Rb3Y2ScS6 in C2/m was studied in r²SCAN+rVV10, where its electron DOS mass mde equals 1.5 m_e, its electron effective density of states (Nc) at 300 K equals 4.4e+19 per cm³, its energy separation to the next conduction band equals 0.39 eV, its hole effective mass equals 0.88 m_e, its density of states effective mass of holes equals 1.7 m_e and its effective density of states for holes at T = 300 K equals 5.7e+19 per cm³.

Within r2SCAN meta-GGA, K2MgCl3F in Immm is found to have an electron DOS mass mde of 0.43 m_e, an electron effective density of states (Nc) at 300 K of 7.2e+18 per cm³, an energy separation to the next conduction band of 1.16 eV, a hole effective mass of 2.2 m_e, a density of states effective mass of holes of 3.0 m_e and an effective density of states for holes at T = 300 K of 1.3e+20 per cm³.

Within r²SCAN+rVV10, Sr4OCl6 in P63mc is found to have an electron DOS mass mde of 0.40 m_e, an electron effective density of states (Nc) at 300 K of 6.3e+18 per cm³, an energy separation to the next conduction band of 0.58 eV, a hole effective mass of 8.7 m_e, a density of states effective mass of holes of 12 m_e and an effective density of states for holes at T = 300 K of 1.1e+21 per cm³.

CsHoHgTe3 in Cmcm was studied in r²SCAN+rVV10, where its electron DOS mass mde equals 0.39 m_e, its electron effective density of states (Nc) at 300 K equals 6.1e+18 per cm³, its energy separation to the next conduction band equals 0.45 eV, its hole effective mass equals 0.42 m_e, its density of states effective mass of holes equals 0.66 m_e and its effective density of states for holes at T = 300 K equals 1.4e+19 per cm³.

Within r2SCAN meta-GGA, LiTiPdGa in F-43m is found to have an electron DOS mass mde of 5.0 m_e, an electron effective density of states (Nc) at 300 K of 2.8e+20 per cm³, an energy separation to the next conduction band of 0.26 eV, a hole effective mass of 1.1 m_e, a density of states effective mass of holes of 5.9 m_e and an effective density of states for holes at T = 300 K of 3.6e+20 per cm³.

Ba3Si2P4 in C2/c was studied in r²SCAN+rVV10, where its electron DOS mass mde equals 0.38 m_e, its electron effective density of states (Nc) at 300 K equals 5.9e+18 per cm³, its energy separation to the next conduction band equals 0.69 eV, its hole effective mass equals 0.98 m_e, its density of states effective mass of holes equals 2.0 m_e and its effective density of states for holes at T = 300 K equals 7.2e+19 per cm³.

lead pyroarsenate (Pb2As2O7) in C2/m was studied in r2SCAN meta-GGA, where its electron DOS mass mde equals 0.95 m_e, its electron effective density of states (Nc) at 300 K equals 2.3e+19 per cm³, its energy separation to the next conduction band equals 1.04 eV, its hole effective mass equals 1.0 m_e, its density of states effective mass of holes equals 1.7 m_e and its effective density of states for holes at T = 300 K equals 5.8e+19 per cm³.

BaLaAlS4 in P21/m was studied in r²SCAN+rVV10, where its electron DOS mass mde equals 0.74 m_e, its electron effective density of states (Nc) at 300 K equals 1.6e+19 per cm³, its energy separation to the next conduction band equals 0.94 eV, its hole effective mass equals 0.75 m_e, its density of states effective mass of holes equals 1.7 m_e and its effective density of states for holes at T = 300 K equals 5.5e+19 per cm³.

Within r2SCAN meta-GGA, SrCaO2 in I41/amd is found to have an electron DOS mass mde of 0.66 m_e, an electron effective density of states (Nc) at 300 K of 1.3e+19 per cm³, an energy separation to the next conduction band of 0.00 eV, a hole effective mass of 1.5 m_e, a density of states effective mass of holes of 6.2 m_e and an effective density of states for holes at T = 300 K of 3.9e+20 per cm³.

Na2Cr2AsSe6 in C2/m was studied in r2SCAN meta-GGA, where its electron DOS mass mde equals 1.7 m_e, its electron effective density of states (Nc) at 300 K equals 5.5e+19 per cm³, its spacing of the two lowest conduction bands in the spin channel of the CBM equals 1.00 eV, its absolute energy difference between the majority- and minority-spin conduction band edges equals 1.81 eV, its hole effective mass equals 1.0 m_e and its density of states effective mass of holes equals 3.4 m_e.

RbCdRuBr6 in C2 was studied in r²SCAN+rVV10, where its electron DOS mass mde equals 9.0 m_e, its electron effective density of states (Nc) at 300 K equals 6.8e+20 per cm³, its spacing of the two lowest conduction bands in the spin channel of the CBM equals 0.00 eV, its absolute energy difference between the majority- and minority-spin conduction band edges equals 1.03 eV, its hole effective mass equals 7.6 m_e and its density of states effective mass of holes equals 5.9 m_e.

Within r²SCAN+rVV10, Mg2ZnCl6 in P-31m is found to have an electron DOS mass mde of 0.52 m_e, an electron effective density of states (Nc) at 300 K of 9.4e+18 per cm³, an energy separation to the next conduction band of 1.68 eV, a hole effective mass of 2.9 m_e, a density of states effective mass of holes of 8.7 m_e and an effective density of states for holes at T = 300 K of 6.4e+20 per cm³.

Tl3BiPu2Se6 in C2/m was studied in r²SCAN+rVV10, where its electron DOS mass mde equals 7.7 m_e, its electron effective density of states (Nc) at 300 K equals 5.3e+20 per cm³, its spacing of the two lowest conduction bands in the spin channel of the CBM equals 0.02 eV, its hole effective mass equals 6.3 m_e, its density of states effective mass of holes equals 4.3 m_e and its effective density of states for holes at T = 300 K equals 2.2e+20 per cm³.

Ba2MgF6 in P21/c was studied in r2SCAN meta-GGA, where its electron DOS mass mde equals 0.53 m_e, its electron effective density of states (Nc) at 300 K equals 9.8e+18 per cm³, its energy separation to the next conduction band equals 1.03 eV, its hole effective mass equals 15 m_e, its density of states effective mass of holes equals 25 m_e and its effective density of states for holes at T = 300 K equals 3.1e+21 per cm³.

Within r²SCAN+rVV10, AgSnSbSe3 in P21/m is found to have an electron DOS mass mde of 0.86 m_e, an electron effective density of states (Nc) at 300 K of 2e+19 per cm³, an energy separation to the next conduction band of 0.26 eV, a hole effective mass of 0.46 m_e, a density of states effective mass of holes of 1.2 m_e and an effective density of states for holes at T = 300 K of 3.1e+19 per cm³.

Within r2SCAN meta-GGA, NaBaZr2F11 in I41/a is found to have an electron DOS mass mde of 23 m_e, an electron effective density of states (Nc) at 300 K of 2.8e+21 per cm³, an energy separation to the next conduction band of 0.00 eV, a hole effective mass of 21 m_e, a density of states effective mass of holes of 12 m_e and an effective density of states for holes at T = 300 K of 1.1e+21 per cm³.

Within r²SCAN+rVV10, molybdenum(IV) telluride (MoTe2) in P-6m2 is found to have an electron DOS mass mde of 2.6 m_e, an electron effective density of states (Nc) at 300 K of 1.1e+20 per cm³, an energy separation to the next conduction band of 0.54 eV, a hole effective mass of 1.1 m_e, a density of states effective mass of holes of 2.0 m_e and an effective density of states for holes at T = 300 K of 7.1e+19 per cm³.

Within r²SCAN+U, KCeMo2O8 in P-3m1 is found to have an electron DOS mass mde of 3.8 m_e, an electron effective density of states (Nc) at 300 K of 1.8e+20 per cm³, a spacing of the two lowest conduction bands in the spin channel of the CBM of 0.00 eV, an absolute energy difference between the majority- and minority-spin conduction band edges of 0.04 eV, a density of states effective mass of holes of 28 m_e and an effective density of states for holes at T = 300 K of 3.6e+21 per cm³.

Ba3Sc2H2O5 in I4/mmm was studied in r2SCAN meta-GGA, where its electron DOS mass mde equals 6.8 m_e, its electron effective density of states (Nc) at 300 K equals 4.4e+20 per cm³, its energy separation to the next conduction band equals 0.00 eV, its hole effective mass equals 2.1 m_e, its density of states effective mass of holes equals 5.4 m_e and its effective density of states for holes at T = 300 K equals 3.1e+20 per cm³.

Within r2SCAN meta-GGA, La3CrS6 in Pnnm is found to have an electron DOS mass mde of 0.37 m_e, an electron effective density of states (Nc) at 300 K of 5.5e+18 per cm³, a spacing of the two lowest conduction bands in the spin channel of the CBM of 0.20 eV, an absolute energy difference between the majority- and minority-spin conduction band edges of 0.27 eV, a hole effective mass of 0.69 m_e and a density of states effective mass of holes of 0.52 m_e.

Within r²SCAN+rVV10, C2H5FeN2O2S in P21/c is found to have an electron DOS mass mde of 17 m_e, an electron effective density of states (Nc) at 300 K of 1.8e+21 per cm³, a spacing of the two lowest conduction bands in the spin channel of the CBM of 0.00 eV, a hole effective mass of 5.4 m_e, a density of states effective mass of holes of 5.7 m_e and an effective density of states for holes at T = 300 K of 3.4e+20 per cm³.

NaLi3Ti2O6 in C2/m was studied in r2SCAN meta-GGA, where its electron DOS mass mde equals 4.7 m_e, its electron effective density of states (Nc) at 300 K equals 2.5e+20 per cm³, its energy separation to the next conduction band equals 0.04 eV, its hole effective mass equals 1.8 m_e, its density of states effective mass of holes equals 3.0 m_e and its effective density of states for holes at T = 300 K equals 1.3e+20 per cm³.

Li6TeS2 in I4/mmm was studied in r2SCAN meta-GGA, where its electron DOS mass mde equals 0.74 m_e, its electron effective density of states (Nc) at 300 K equals 1.6e+19 per cm³, its energy separation to the next conduction band equals 0.67 eV, its hole effective mass equals 0.79 m_e, its density of states effective mass of holes equals 4.6 m_e and its effective density of states for holes at T = 300 K equals 2.5e+20 per cm³.

NaPdAlF6 in P-31c was studied in r2SCAN meta-GGA, where its electron DOS mass mde equals 22 m_e, its electron effective density of states (Nc) at 300 K equals 2.7e+21 per cm³, its spacing of the two lowest conduction bands in the spin channel of the CBM equals 0.00 eV, its absolute energy difference between the majority- and minority-spin conduction band edges equals 2.75 eV, its hole effective mass equals 19 m_e and its density of states effective mass of holes equals 17 m_e.

Within r2SCAN meta-GGA, Cs4Hg2PbSn in Amm2 is found to have an electron DOS mass mde of 0.84 m_e, an electron effective density of states (Nc) at 300 K of 1.9e+19 per cm³, an energy separation to the next conduction band of 0.29 eV, a hole effective mass of 1.2 m_e, a density of states effective mass of holes of 1.3 m_e and an effective density of states for holes at T = 300 K of 3.7e+19 per cm³.

Ba3CoRu2O9 in Cmcm was studied in r²SCAN+U, where its electron DOS mass mde equals 16 m_e, its electron effective density of states (Nc) at 300 K equals 1.6e+21 per cm³, its spacing of the two lowest conduction bands in the spin channel of the CBM equals 0.00 eV, its hole effective mass equals 4.5 m_e, its density of states effective mass of holes equals 4.1 m_e and its effective density of states for holes at T = 300 K equals 2.1e+20 per cm³.

Within r2SCAN meta-GGA, ZnPtTeO6 in P42nm is found to have an electron DOS mass mde of 0.48 m_e, an electron effective density of states (Nc) at 300 K of 8.4e+18 per cm³, an energy separation to the next conduction band of 0.40 eV, a hole effective mass of 5.0 m_e, a density of states effective mass of holes of 5.9 m_e and an effective density of states for holes at T = 300 K of 3.6e+20 per cm³.

Within r²SCAN+rVV10, Fr2K3H5 in C2/m is found to have an electron DOS mass mde of 0.61 m_e, an electron effective density of states (Nc) at 300 K of 1.2e+19 per cm³, an energy separation to the next conduction band of 0.80 eV, a hole effective mass of 1.6 m_e, a density of states effective mass of holes of 1.9 m_e and an effective density of states for holes at T = 300 K of 6.4e+19 per cm³.

Within r²SCAN+rVV10, CsICl6 in C2/c is found to have an electron DOS mass mde of 4.3 m_e, an electron effective density of states (Nc) at 300 K of 2.2e+20 per cm³, an energy separation to the next conduction band of 0.00 eV, a hole effective mass of 2.5 m_e, a density of states effective mass of holes of 2.3 m_e and an effective density of states for holes at T = 300 K of 8.6e+19 per cm³.

Within r²SCAN+rVV10, Ni(H2PO2)2·6H2O in C2/c is found to have an electron DOS mass mde of 1.9 m_e, an electron effective density of states (Nc) at 300 K of 6.4e+19 per cm³, a spacing of the two lowest conduction bands in the spin channel of the CBM of 0.00 eV, an absolute energy difference between the majority- and minority-spin conduction band edges of 1.30 eV, a density of states effective mass of holes of 24 m_e and an effective density of states for holes at T = 300 K of 2.9e+21 per cm³.

Within r²SCAN+rVV10, Rb4Sm3BiSe8 in R-3m is found to have an electron DOS mass mde of 1.1 m_e, an electron effective density of states (Nc) at 300 K of 2.8e+19 per cm³, an energy separation to the next conduction band of 0.00 eV, a hole effective mass of 1.4 m_e, a density of states effective mass of holes of 4.9 m_e and an effective density of states for holes at T = 300 K of 2.7e+20 per cm³.

K2PuO2F4 in C2/m was studied in r2SCAN meta-GGA, where its electron DOS mass mde equals 21 m_e, its electron effective density of states (Nc) at 300 K equals 2.3e+21 per cm³, its spacing of the two lowest conduction bands in the spin channel of the CBM equals 0.23 eV, its absolute energy difference between the majority- and minority-spin conduction band edges equals 0.37 eV, its hole effective mass equals 46 m_e and its density of states effective mass of holes equals 20 m_e.